DFT results

We ran r²SCAN on Cu at the (10-13)[1-210] symmetric tilt grain boundary in hcp Ru (substituting for Ru, 4.5 solute atoms per nm²) and found that its shortest Cu-Ru contact is 2.49 angstrom, its closest Cu-Cu approach is 2.70 angstrom, its copper solute charge by Bader partitioning is 0.06 e and its normal expansion relative to the clean grain boundary is -0.06 angstrom.